Relaxed structures from a DFT study of these cases:
- a 2-atom Nb cluster on TiN(111), with a full layer of O in the places of the next N
- a single Nb adatom on TiN(111), with a full layer of O in the places of the next N
- a 3-atom Nb cluster on TiN(111), with a full layer of O in the places of the next N
- a 4-atom Nb cluster on TiN(111), with a full layer of O in the places of the next N
- a 5-atom Nb cluster on TiN(111), with a full layer of O in the places of the next N
- a 6-atom Nb cluster on TiN(111), with a full layer of O in the places of the next N

They can include metastable forms and reference structures, such as a clean host or a free molecule. Learned potentials proposed many of the starting structures, and made any amorphous part.

A slab (N36NbO24Ti48), relaxed in r2SCAN+rVV10 with the first 48 atoms held:
109
Lattice="10.3475 0 0 -5.1737 8.9612 0 0 0 27.7" pbc="T T F"
O 1.725 0 2
O 6.898 0 2
O -0.862 1.494 2
O 4.311 1.494 2
O 1.725 2.987 2
O 6.898 2.987 2
O -0.862 4.481 2
O 4.311 4.481 2
O -3.449 5.974 2
O 1.725 5.974 2
O -0.862 7.468 2
O 4.311 7.468 2
Ti 3.449 0 2.95
Ti 8.623 0 2.95
Ti 0.862 1.494 2.95
Ti 6.036 1.494 2.95
Ti -1.725 2.987 2.95
Ti 3.449 2.987 2.95
Ti 0.862 4.481 2.95
Ti 6.036 4.481 2.95
Ti -1.725 5.974 2.95
Ti 3.449 5.974 2.95
Ti -4.312 7.468 2.95
Ti 0.862 7.468 2.95
N 0 0 4.17
N 5.174 0 4.17
N 2.587 1.494 4.17
N 7.761 1.494 4.17
N 0 2.987 4.17
N 5.174 2.987 4.17
N -2.587 4.481 4.17
N 2.587 4.481 4.17
N 0 5.974 4.17
N 5.174 5.974 4.17
N -2.587 7.468 4.17
N 2.587 7.468 4.17
Ti 1.725 0 5.389
Ti 6.898 0 5.389
Ti -0.862 1.494 5.389
Ti 4.311 1.494 5.389
Ti 1.725 2.987 5.389
Ti 6.898 2.987 5.389
Ti -0.862 4.481 5.389
Ti 4.311 4.481 5.389
Ti -3.449 5.974 5.389
Ti 1.725 5.974 5.389
Ti -0.862 7.468 5.389
Ti 4.311 7.468 5.389
N 3.441 0.001 6.611
N 8.625 0.004 6.605
N 0.857 1.493 6.605
N 6.032 1.493 6.608
N -1.722 2.982 6.604
N 3.441 2.985 6.611
N 0.864 4.483 6.608
N 6.041 4.473 6.611
N -1.722 5.966 6.611
N 3.452 5.981 6.611
N -4.31 7.464 6.608
N 0.867 7.474 6.611
Ti 5.152 0.001 7.81
Ti 2.576 1.492 7.809
Ti 7.754 1.492 7.813
Ti 0.002 2.991 7.813
Ti 5.153 2.983 7.81
Ti 2.594 4.497 7.81
Ti 7.765 4.471 7.809
Ti 0.011 5.989 7.81
Ti 5.185 5.956 7.81
Ti -2.58 7.448 7.81
Ti 2.591 7.474 7.809
Ti 5.176 8.955 7.813
N 6.888 0.001 9.05
N -0.863 1.493 9.005
N 1.727 2.996 9.05
N 6.888 2.984 9.05
N -0.856 4.488 9.05
N 4.318 7.459 9.05
N -3.446 8.951 9.05
N 4.316 1.493 9.064
N 4.311 4.48 9.057
N -3.452 5.978 9.064
N 1.721 5.969 9.063
N -0.863 7.467 9.057
Ti 3.448 0.004 10.294
Ti 8.624 0.003 10.255
Ti 0.858 1.493 10.254
Ti 6.053 1.493 10.31
Ti 3.449 2.984 10.294
Ti 8.624 2.983 10.254
Ti 0.854 4.466 10.309
Ti 6.04 4.482 10.294
Ti -1.727 5.973 10.294
Ti 3.447 5.976 10.293
Ti -4.32 7.482 10.31
Ti 0.865 7.467 10.293
O 2.572 1.493 11.238
O 5.167 2.99 11.226
O -2.58 4.467 11.238
O 2.593 4.483 11.226
O -0.001 5.981 11.226
O 5.173 5.966 11.226
O -2.581 7.463 11.227
O 2.594 7.48 11.238
O -0.007 8.956 11.226
O 7.653 1.493 11.442
O 0.053 3.079 11.44
O -5.121 8.867 11.442
Nb -0.863 1.493 12.232

A slab (N36NbO24Ti48), relaxed in RPBE with the first 48 atoms held:
109
Lattice="10.3475 0 0 -5.1737 8.9612 0 0 0 27.7" pbc="T T F"
O 1.725 0 2
O 6.898 0 2
O -0.862 1.494 2
O 4.311 1.494 2
O 1.725 2.987 2
O 6.898 2.987 2
O -0.862 4.481 2
O 4.311 4.481 2
O -3.449 5.974 2
O 1.725 5.974 2
O -0.862 7.468 2
O 4.311 7.468 2
Ti 3.449 0 2.95
Ti 8.623 0 2.95
Ti 0.862 1.494 2.95
Ti 6.036 1.494 2.95
Ti -1.725 2.987 2.95
Ti 3.449 2.987 2.95
Ti 0.862 4.481 2.95
Ti 6.036 4.481 2.95
Ti -1.725 5.974 2.95
Ti 3.449 5.974 2.95
Ti -4.312 7.468 2.95
Ti 0.862 7.468 2.95
N 0 0 4.17
N 5.174 0 4.17
N 2.587 1.494 4.17
N 7.761 1.494 4.17
N 0 2.987 4.17
N 5.174 2.987 4.17
N -2.587 4.481 4.17
N 2.587 4.481 4.17
N 0 5.974 4.17
N 5.174 5.974 4.17
N -2.587 7.468 4.17
N 2.587 7.468 4.17
Ti 1.725 0 5.389
Ti 6.898 0 5.389
Ti -0.862 1.494 5.389
Ti 4.311 1.494 5.389
Ti 1.725 2.987 5.389
Ti 6.898 2.987 5.389
Ti -0.862 4.481 5.389
Ti 4.311 4.481 5.389
Ti -3.449 5.974 5.389
Ti 1.725 5.974 5.389
Ti -0.862 7.468 5.389
Ti 4.311 7.468 5.389
N 3.443 0.002 6.645
N 8.625 0.004 6.638
N 0.858 1.494 6.638
N 6.033 1.494 6.641
N -1.722 2.983 6.638
N 3.443 2.986 6.645
N 0.864 4.483 6.641
N 6.04 4.476 6.645
N -1.723 5.968 6.645
N 3.451 5.981 6.645
N -4.31 7.465 6.641
N 0.867 7.472 6.645
Ti 5.156 0.002 7.87
Ti 2.577 1.494 7.868
Ti 7.757 1.494 7.868
Ti 0.002 2.991 7.868
Ti 5.156 2.985 7.87
Ti -2.582 4.472 7.868
Ti 2.594 4.497 7.87
Ti 0.01 5.989 7.87
Ti 5.184 5.96 7.87
Ti -2.58 7.451 7.87
Ti 2.592 7.476 7.868
Ti -5.172 8.958 7.868
N 6.89 0.001 9.125
N -0.862 1.494 9.078
N 4.321 1.494 9.142
N 1.728 2.995 9.125
N 6.89 2.987 9.125
N -0.857 4.488 9.125
N 4.311 4.481 9.135
N -3.454 5.983 9.142
N 1.72 5.966 9.142
N -0.862 7.468 9.135
N 4.316 7.461 9.125
N -3.445 8.954 9.125
Ti 0.866 1.494 10.331
Ti -1.726 2.99 10.331
Ti 3.447 8.958 10.331
Ti 3.454 0.005 10.391
Ti 6.061 1.494 10.409
Ti 3.454 2.983 10.391
Ti 0.85 4.459 10.409
Ti 6.038 4.487 10.391
Ti -1.731 5.976 10.391
Ti 3.443 5.973 10.391
Ti -4.324 7.49 10.409
Ti 0.864 7.462 10.391
O 2.573 1.494 11.365
O 5.17 2.992 11.357
O -2.58 4.468 11.365
O 2.593 4.482 11.357
O -0.002 5.98 11.357
O 5.171 5.968 11.357
O -2.58 7.467 11.357
O 2.594 7.48 11.365
O -0.004 8.956 11.357
O 7.662 1.494 11.606
O 0.05 3.073 11.605
O -5.124 8.876 11.606
Nb -0.862 1.494 12.379

A slab (N36NbO24Ti48), relaxed in PBEsol with the first 48 atoms held:
109
Lattice="10.3475 0 0 -5.1737 8.9612 0 0 0 27.7" pbc="T T F"
O 1.725 0 2
O 6.898 0 2
O -0.862 1.494 2
O 4.311 1.494 2
O 1.725 2.987 2
O 6.898 2.987 2
O -0.862 4.481 2
O 4.311 4.481 2
O -3.449 5.974 2
O 1.725 5.974 2
O -0.862 7.468 2
O 4.311 7.468 2
Ti 3.449 0 2.95
Ti 8.623 0 2.95
Ti 0.862 1.494 2.95
Ti 6.036 1.494 2.95
Ti -1.725 2.987 2.95
Ti 3.449 2.987 2.95
Ti 0.862 4.481 2.95
Ti 6.036 4.481 2.95
Ti -1.725 5.974 2.95
Ti 3.449 5.974 2.95
Ti -4.312 7.468 2.95
Ti 0.862 7.468 2.95
N 0 0 4.17
N 5.174 0 4.17
N 2.587 1.494 4.17
N 7.761 1.494 4.17
N 0 2.987 4.17
N 5.174 2.987 4.17
N -2.587 4.481 4.17
N 2.587 4.481 4.17
N 0 5.974 4.17
N 5.174 5.974 4.17
N -2.587 7.468 4.17
N 2.587 7.468 4.17
Ti 1.725 0 5.389
Ti 6.898 0 5.389
Ti -0.862 1.494 5.389
Ti 4.311 1.494 5.389
Ti 1.725 2.987 5.389
Ti 6.898 2.987 5.389
Ti -0.862 4.481 5.389
Ti 4.311 4.481 5.389
Ti -3.449 5.974 5.389
Ti 1.725 5.974 5.389
Ti -0.862 7.468 5.389
Ti 4.311 7.468 5.389
N 3.443 0.002 6.598
N 8.625 0.004 6.592
N 0.858 1.494 6.592
N 6.034 1.494 6.596
N -1.723 2.984 6.592
N 3.443 2.986 6.598
N 0.863 4.482 6.595
N 6.041 4.476 6.598
N -1.723 5.968 6.598
N 3.451 5.981 6.598
N -4.311 7.466 6.595
N 0.867 7.473 6.598
Ti 5.157 0.002 7.791
Ti 2.579 1.494 7.79
Ti 7.758 1.494 7.794
Ti 0.001 2.989 7.794
Ti 5.158 2.986 7.791
Ti -2.583 4.474 7.79
Ti 2.594 4.495 7.791
Ti 0.009 5.988 7.791
Ti 5.183 5.961 7.791
Ti -2.58 7.453 7.791
Ti 2.591 7.475 7.79
Ti -5.172 8.959 7.794
N 6.887 0 9.016
N -0.862 1.494 8.969
N 4.321 1.494 9.033
N 1.73 2.997 9.016
N 6.887 2.987 9.016
N -0.857 4.49 9.016
N 4.311 4.481 9.026
N -3.454 5.982 9.033
N 1.72 5.966 9.033
N -0.862 7.468 9.026
N 4.317 7.458 9.016
N -3.443 8.952 9.016
Ti 0.869 1.494 10.193
Ti -1.728 2.993 10.193
Ti 3.446 8.956 10.193
Ti 3.451 0.004 10.252
Ti 6.056 1.494 10.27
Ti 3.451 2.984 10.253
Ti 0.853 4.464 10.27
Ti 6.038 4.484 10.252
Ti -1.728 5.974 10.252
Ti 3.446 5.975 10.252
Ti -4.321 7.485 10.27
Ti 0.864 7.465 10.252
O 2.572 1.494 11.196
O 5.17 2.991 11.187
O -2.579 4.467 11.196
O 2.592 4.482 11.187
O -0.001 5.979 11.187
O 5.173 5.969 11.187
O -2.582 7.466 11.187
O 2.595 7.481 11.196
O -0.004 8.958 11.187
O 7.671 1.494 11.41
O 0.045 3.065 11.41
O -5.129 8.884 11.41
Nb -0.862 1.494 12.182

A slab (N36Nb2O24Ti48, net moment 1.2 μB), relaxed in r2SCAN+rVV10 with the first 48 atoms held:
110
Lattice="10.3475 0 0 -5.1737 8.9612 0 0 0 27.7" pbc="T T F"
O 1.725 0 2
O 6.898 0 2
O -0.862 1.494 2
O 4.311 1.494 2
O 1.725 2.987 2
O 6.898 2.987 2
O -0.862 4.481 2
O 4.311 4.481 2
O -3.449 5.974 2
O 1.725 5.974 2
O -0.862 7.468 2
O 4.311 7.468 2
Ti 3.449 0 2.95
Ti 8.623 0 2.95
Ti 0.862 1.494 2.95
Ti 6.036 1.494 2.95
Ti -1.725 2.987 2.95
Ti 3.449 2.987 2.95
Ti 0.862 4.481 2.95
Ti 6.036 4.481 2.95
Ti -1.725 5.974 2.95
Ti 3.449 5.974 2.95
Ti -4.312 7.468 2.95
Ti 0.862 7.468 2.95
N 0 0 4.17
N 5.174 0 4.17
N 2.587 1.494 4.17
N 7.761 1.494 4.17
N 0 2.987 4.17
N 5.174 2.987 4.17
N -2.587 4.481 4.17
N 2.587 4.481 4.17
N 0 5.974 4.17
N 5.174 5.974 4.17
N -2.587 7.468 4.17
N 2.587 7.468 4.17
Ti 1.725 0 5.389
Ti 6.898 0 5.389
Ti -0.862 1.494 5.389
Ti 4.311 1.494 5.389
Ti 1.725 2.987 5.389
Ti 6.898 2.987 5.389
Ti -0.862 4.481 5.389
Ti 4.311 4.481 5.389
Ti -3.449 5.974 5.389
Ti 1.725 5.974 5.389
Ti -0.862 7.468 5.389
Ti 4.311 7.468 5.389
N 8.626 0.008 6.607
N 0.861 1.497 6.607
N 6.038 1.502 6.613
N -1.721 2.992 6.612
N 3.441 2.988 6.607
N 0.857 4.48 6.612
N 6.034 4.478 6.617
N -1.72 5.966 6.613
N 3.441 5.977 6.613
N 0.865 7.468 6.617
N 6.036 7.462 6.609
N -1.72 8.958 6.609
Ti 5.179 0.007 7.82
Ti 2.589 1.482 7.795
Ti 7.767 1.501 7.828
Ti 0 2.987 7.838
Ti 5.143 2.986 7.824
Ti 2.578 4.479 7.828
Ti 7.756 4.472 7.825
Ti 0.01 5.974 7.825
Ti 5.165 5.973 7.82
Ti -2.582 7.459 7.806
Ti 2.603 7.494 7.824
Ti -5.165 8.954 7.795
N 4.34 1.487 9.047
N 9.476 1.485 9.02
N 1.736 2.991 9.02
N 4.324 4.489 9.048
N 4.303 7.44 9.047
N 1.711 8.955 9.048
N 6.92 2.989 9.075
N -0.877 4.506 9.06
N -3.454 5.985 9.061
N 1.712 5.956 9.075
N -0.869 7.478 9.061
N -3.445 8.954 9.05
Ti 0.858 1.502 10.171
Ti 3.494 2.989 10.206
Ti 3.425 8.923 10.206
Ti 3.472 0.018 10.282
Ti 6.092 1.502 10.3
Ti -1.647 3.037 10.324
Ti 0.781 4.438 10.324
Ti 6.03 4.483 10.314
Ti 3.414 5.931 10.3
Ti -1.744 6.007 10.325
Ti 0.864 7.474 10.314
Ti 6.009 7.457 10.282
O 5.19 0.013 11.235
O 5.169 2.992 11.242
O 7.723 4.52 11.23
O -0.015 6.027 11.23
O 5.155 5.967 11.235
O -2.596 7.483 11.224
O 2.585 7.475 11.242
O 2.621 1.452 11.416
O 7.787 1.516 11.412
O 2.554 4.47 11.412
O 5.192 8.911 11.416
O -0.289 3.489 12.005
Nb -0.708 1.519 12.36
Nb 1.627 2.867 12.361

A slab (N36Nb2O24Ti48, net moment 0.6 μB), relaxed in r2SCAN+rVV10 with the first 48 atoms held:
110
Lattice="10.3475 0 0 -5.1737 8.9612 0 0 0 27.7" pbc="T T F"
O 1.725 0 2
O 6.898 0 2
O -0.862 1.494 2
O 4.311 1.494 2
O 1.725 2.987 2
O 6.898 2.987 2
O -0.862 4.481 2
O 4.311 4.481 2
O -3.449 5.974 2
O 1.725 5.974 2
O -0.862 7.468 2
O 4.311 7.468 2
Ti 3.449 0 2.95
Ti 8.623 0 2.95
Ti 0.862 1.494 2.95
Ti 6.036 1.494 2.95
Ti -1.725 2.987 2.95
Ti 3.449 2.987 2.95
Ti 0.862 4.481 2.95
Ti 6.036 4.481 2.95
Ti -1.725 5.974 2.95
Ti 3.449 5.974 2.95
Ti -4.312 7.468 2.95
Ti 0.862 7.468 2.95
N 0 0 4.17
N 5.174 0 4.17
N 2.587 1.494 4.17
N 7.761 1.494 4.17
N 0 2.987 4.17
N 5.174 2.987 4.17
N -2.587 4.481 4.17
N 2.587 4.481 4.17
N 0 5.974 4.17
N 5.174 5.974 4.17
N -2.587 7.468 4.17
N 2.587 7.468 4.17
Ti 1.725 0 5.389
Ti 6.898 0 5.389
Ti -0.862 1.494 5.389
Ti 4.311 1.494 5.389
Ti 1.725 2.987 5.389
Ti 6.898 2.987 5.389
Ti -0.862 4.481 5.389
Ti 4.311 4.481 5.389
Ti -3.449 5.974 5.389
Ti 1.725 5.974 5.389
Ti -0.862 7.468 5.389
Ti 4.311 7.468 5.389
N 0.862 1.494 6.608
N 6.034 1.49 6.604
N 3.448 2.987 6.61
N 8.62 2.987 6.615
N 0.867 4.481 6.612
N 6.037 4.478 6.615
N -1.725 5.974 6.61
N 3.449 5.974 6.608
N -4.313 7.472 6.612
N 0.861 7.463 6.608
N -1.727 8.957 6.608
N 3.45 8.96 6.61
Ti 0.002 0.006 7.839
Ti 2.586 1.479 7.821
Ti 7.749 1.49 7.834
Ti 0.003 2.983 7.814
Ti 5.176 2.975 7.833
Ti -2.582 4.489 7.829
Ti 2.591 4.486 7.839
Ti -0.008 5.967 7.822
Ti 5.168 5.974 7.814
Ti -2.589 7.457 7.822
Ti 2.574 7.46 7.821
Ti -0.005 8.953 7.812
N 1.721 0 9.06
N 6.907 0.013 9.054
N -0.855 1.483 9.059
N 4.318 1.508 9.054
N 1.721 2.986 9.067
N 6.894 2.98 9.057
N -0.858 4.472 9.053
N 4.298 4.482 9.059
N 1.726 5.971 9.06
N 6.889 5.973 9.053
N -0.87 7.455 9.06
N 4.312 7.464 9.067
Ti 3.449 0.062 10.214
Ti 8.636 2.925 10.223
Ti 5.976 4.461 10.223
Ti -1.735 5.957 10.249
Ti 0.917 7.499 10.214
Ti 0.857 1.516 10.32
Ti 6.024 1.474 10.32
Ti 3.439 3.001 10.322
Ti 0.845 4.5 10.29
Ti 3.472 5.981 10.32
Ti -4.286 7.463 10.29
Ti 3.466 8.959 10.321
O 0.001 0.007 11.24
O 2.581 1.503 11.247
O 7.75 1.477 11.247
O -0.012 3.002 11.25
O 5.164 2.97 11.247
O 2.593 4.485 11.24
O 5.192 5.971 11.25
O 2.598 7.468 11.247
O 7.729 4.426 11.339
O -0.02 8.927 11.28
O 0.075 6.001 11.375
O -2.601 7.545 11.375
Nb -1.199 6.885 12.709
Nb -2.337 4.914 13.232

A slab (N36Nb2O24Ti48, net moment 2.4 μB), relaxed in r2SCAN+rVV10 with the first 48 atoms held:
110
Lattice="10.3475 0 0 -5.1737 8.9612 0 0 0 27.7" pbc="T T F"
O 1.725 0 2
O 6.898 0 2
O -0.862 1.494 2
O 4.311 1.494 2
O 1.725 2.987 2
O 6.898 2.987 2
O -0.862 4.481 2
O 4.311 4.481 2
O -3.449 5.974 2
O 1.725 5.974 2
O -0.862 7.468 2
O 4.311 7.468 2
Ti 3.449 0 2.95
Ti 8.623 0 2.95
Ti 0.862 1.494 2.95
Ti 6.036 1.494 2.95
Ti -1.725 2.987 2.95
Ti 3.449 2.987 2.95
Ti 0.862 4.481 2.95
Ti 6.036 4.481 2.95
Ti -1.725 5.974 2.95
Ti 3.449 5.974 2.95
Ti -4.312 7.468 2.95
Ti 0.862 7.468 2.95
N 0 0 4.17
N 5.174 0 4.17
N 2.587 1.494 4.17
N 7.761 1.494 4.17
N 0 2.987 4.17
N 5.174 2.987 4.17
N -2.587 4.481 4.17
N 2.587 4.481 4.17
N 0 5.974 4.17
N 5.174 5.974 4.17
N -2.587 7.468 4.17
N 2.587 7.468 4.17
Ti 1.725 0 5.389
Ti 6.898 0 5.389
Ti -0.862 1.494 5.389
Ti 4.311 1.494 5.389
Ti 1.725 2.987 5.389
Ti 6.898 2.987 5.389
Ti -0.862 4.481 5.389
Ti 4.311 4.481 5.389
Ti -3.449 5.974 5.389
Ti 1.725 5.974 5.389
Ti -0.862 7.468 5.389
Ti 4.311 7.468 5.389
N 8.622 0.002 6.609
N 0.863 1.496 6.615
N 6.038 1.497 6.604
N 3.452 2.987 6.609
N 8.62 2.987 6.604
N 0.863 4.478 6.615
N 6.038 4.478 6.604
N -1.726 5.972 6.609
N 3.451 5.976 6.615
N 0.86 7.469 6.614
N 6.033 7.467 6.615
N -1.722 8.959 6.614
Ti 5.185 0.02 7.829
Ti 2.587 1.496 7.822
Ti 7.759 1.497 7.819
Ti -0.021 2.987 7.83
Ti 5.178 2.987 7.819
Ti 2.586 4.478 7.821
Ti 7.759 4.478 7.819
Ti -0.002 5.977 7.82
Ti 5.184 5.956 7.829
Ti -2.584 7.467 7.82
Ti 2.589 7.469 7.822
Ti 5.172 8.959 7.82
N 6.899 2.988 9.047
N 1.725 0 9.066
N -0.852 1.476 9.051
N 4.291 1.494 9.051
N 1.723 2.987 9.065
N -0.852 4.498 9.05
N 4.291 4.481 9.051
N -3.439 5.991 9.051
N 1.725 5.974 9.066
N -0.861 7.47 9.064
N 4.313 7.466 9.065
N 1.735 8.944 9.051
Ti 6.014 1.456 10.189
Ti -1.683 2.987 10.196
Ti 6.015 4.516 10.194
Ti 8.609 0.025 10.307
Ti 0.87 1.498 10.312
Ti 3.477 2.987 10.307
Ti 0.871 4.477 10.311
Ti -1.739 5.948 10.308
Ti 3.449 5.984 10.314
Ti 0.854 7.463 10.313
Ti 6.028 7.474 10.312
Ti -1.725 8.952 10.314
O 0.005 0 11.237
O 5.174 0.001 11.24
O 2.583 1.489 11.237
O -0.001 2.988 11.241
O 2.584 4.486 11.237
O 0.005 5.975 11.236
O 5.175 5.973 11.241
O -2.589 7.473 11.236
O 2.584 7.463 11.237
O 7.782 1.453 11.388
O 5.128 2.985 11.389
O -2.562 4.525 11.389
Nb 6.899 2.988 12.469
Nb 6.917 2.983 14.721

A slab (N36Nb2O24Ti48), relaxed in r2SCAN+rVV10 with the first 48 atoms held:
110
Lattice="10.3475 0 0 -5.1737 8.9612 0 0 0 27.7" pbc="T T F"
O 1.725 0 2
O 6.898 0 2
O -0.862 1.494 2
O 4.311 1.494 2
O 1.725 2.987 2
O 6.898 2.987 2
O -0.862 4.481 2
O 4.311 4.481 2
O -3.449 5.974 2
O 1.725 5.974 2
O -0.862 7.468 2
O 4.311 7.468 2
Ti 3.449 0 2.95
Ti 8.623 0 2.95
Ti 0.862 1.494 2.95
Ti 6.036 1.494 2.95
Ti -1.725 2.987 2.95
Ti 3.449 2.987 2.95
Ti 0.862 4.481 2.95
Ti 6.036 4.481 2.95
Ti -1.725 5.974 2.95
Ti 3.449 5.974 2.95
Ti -4.312 7.468 2.95
Ti 0.862 7.468 2.95
N 0 0 4.17
N 5.174 0 4.17
N 2.587 1.494 4.17
N 7.761 1.494 4.17
N 0 2.987 4.17
N 5.174 2.987 4.17
N -2.587 4.481 4.17
N 2.587 4.481 4.17
N 0 5.974 4.17
N 5.174 5.974 4.17
N -2.587 7.468 4.17
N 2.587 7.468 4.17
Ti 1.725 0 5.389
Ti 6.898 0 5.389
Ti -0.862 1.494 5.389
Ti 4.311 1.494 5.389
Ti 1.725 2.987 5.389
Ti 6.898 2.987 5.389
Ti -0.862 4.481 5.389
Ti 4.311 4.481 5.389
Ti -3.449 5.974 5.389
Ti 1.725 5.974 5.389
Ti -0.862 7.468 5.389
Ti 4.311 7.468 5.389
N 8.627 0.002 6.61
N 0.861 1.496 6.603
N 6.034 1.496 6.61
N -1.72 2.991 6.611
N 3.445 2.985 6.61
N 0.857 4.478 6.611
N 6.04 4.48 6.619
N -1.72 5.966 6.615
N 3.448 5.977 6.61
N -4.309 7.469 6.617
N 0.861 7.464 6.618
N -1.727 8.96 6.618
Ti 0.013 0.01 7.818
Ti 5.17 0.002 7.825
Ti 2.572 1.488 7.818
Ti 7.755 1.497 7.81
Ti 0.006 2.976 7.837
Ti 5.151 2.983 7.83
Ti -2.572 4.472 7.835
Ti 2.586 4.487 7.809
Ti -0.001 5.957 7.834
Ti 5.173 5.979 7.825
Ti -2.574 7.446 7.814
Ti 2.602 7.485 7.831
N 4.33 1.476 9.048
N 9.475 1.489 9.011
N 1.734 2.994 9.011
N 4.328 4.502 9.046
N 4.317 7.443 9.048
N 1.698 8.958 9.046
N 1.723 0.003 9.073
N 6.882 2.981 9.055
N -0.867 4.489 9.081
N -3.446 5.981 9.077
N 1.739 5.985 9.054
N -0.87 7.469 9.077
Ti 3.499 2.989 10.171
Ti 8.604 2.979 10.224
Ti 0.879 4.494 10.224
Ti 3.423 8.919 10.172
Ti 3.447 0.028 10.299
Ti 6.07 1.495 10.312
Ti 0.83 1.551 10.27
Ti 6.046 4.483 10.323
Ti 3.432 5.945 10.312
Ti 0.856 7.463 10.321
Ti 6.014 7.484 10.298
Ti -1.728 5.982 10.359
O 5.175 2.992 11.235
O 5.173 5.968 11.239
O -2.592 7.476 11.24
O 2.582 7.469 11.234
O 0.005 8.959 11.239
O -2.584 4.485 11.253
O -0.004 5.973 11.253
O 2.632 1.515 11.425
O 7.739 1.472 11.427
O 2.616 4.488 11.427
O 5.133 8.932 11.424
Nb -0.827 1.531 12.386
Nb 1.673 2.975 12.386
O 0.282 2.498 13.618

A slab (N36Nb2O24Ti48, net moment 0.7 μB), relaxed in r2SCAN+rVV10 with the first 48 atoms held:
110
Lattice="10.3475 0 0 -5.1737 8.9612 0 0 0 27.7" pbc="T T F"
O 1.725 0 2
O 6.898 0 2
O -0.862 1.494 2
O 4.311 1.494 2
O 1.725 2.987 2
O 6.898 2.987 2
O -0.862 4.481 2
O 4.311 4.481 2
O -3.449 5.974 2
O 1.725 5.974 2
O -0.862 7.468 2
O 4.311 7.468 2
Ti 3.449 0 2.95
Ti 8.623 0 2.95
Ti 0.862 1.494 2.95
Ti 6.036 1.494 2.95
Ti -1.725 2.987 2.95
Ti 3.449 2.987 2.95
Ti 0.862 4.481 2.95
Ti 6.036 4.481 2.95
Ti -1.725 5.974 2.95
Ti 3.449 5.974 2.95
Ti -4.312 7.468 2.95
Ti 0.862 7.468 2.95
N 0 0 4.17
N 5.174 0 4.17
N 2.587 1.494 4.17
N 7.761 1.494 4.17
N 0 2.987 4.17
N 5.174 2.987 4.17
N -2.587 4.481 4.17
N 2.587 4.481 4.17
N 0 5.974 4.17
N 5.174 5.974 4.17
N -2.587 7.468 4.17
N 2.587 7.468 4.17
Ti 1.725 0 5.389
Ti 6.898 0 5.389
Ti -0.862 1.494 5.389
Ti 4.311 1.494 5.389
Ti 1.725 2.987 5.389
Ti 6.898 2.987 5.389
Ti -0.862 4.481 5.389
Ti 4.311 4.481 5.389
Ti -3.449 5.974 5.389
Ti 1.725 5.974 5.389
Ti -0.862 7.468 5.389
Ti 4.311 7.468 5.389
N 8.618 0.001 6.604
N 0.859 1.49 6.611
N 6.031 1.502 6.608
N -1.723 2.989 6.613
N 3.46 2.99 6.616
N 0.873 4.481 6.614
N 6.041 4.482 6.618
N -1.726 5.973 6.613
N 3.457 5.969 6.614
N 0.858 7.466 6.606
N 6.033 7.46 6.61
N -1.73 8.958 6.61
Ti 2.587 1.499 7.805
Ti 7.752 1.489 7.834
Ti 0.005 2.994 7.825
Ti -2.577 4.479 7.842
Ti 2.597 4.478 7.828
Ti 0 5.961 7.826
Ti -2.592 7.46 7.845
Ti 2.582 7.455 7.803
Ti 0 8.958 7.802
Ti 5.165 8.951 7.813
Ti 5.184 3 7.868
Ti 5.177 5.958 7.863
N 6.91 0.032 9.041
N 9.481 1.478 9.038
N -0.867 4.481 9.042
N -0.864 7.479 9.046
N 4.306 1.503 9.073
N 1.735 2.978 9.057
N 6.883 2.99 9.069
N 4.302 4.477 9.093
N 1.724 5.967 9.061
N 6.898 5.968 9.087
N 4.312 7.464 9.068
N -3.439 8.937 9.052
Ti 0.895 1.417 10.212
Ti 8.59 2.951 10.183
Ti 0.832 4.458 10.214
Ti 0.893 7.564 10.193
Ti 3.463 0.024 10.313
Ti 6.043 1.535 10.338
Ti 3.417 3.007 10.324
Ti 5.975 4.484 10.274
Ti -1.719 5.994 10.26
Ti 3.468 5.996 10.278
Ti -4.29 7.442 10.343
Ti 3.457 8.946 10.31
O 5.175 0.029 11.236
O 2.573 1.482 11.246
O -2.584 7.485 11.248
O 5.169 8.934 11.238
O 7.764 1.481 11.254
O 0.013 2.798 11.305
O 5.169 2.988 11.275
O 5.169 5.978 11.281
O 0.006 6.188 11.299
O 2.559 7.465 11.269
O 2.485 4.494 11.477
O -2.122 4.48 11.569
Nb 1.043 5.328 12.756
Nb -0.693 3.734 12.86
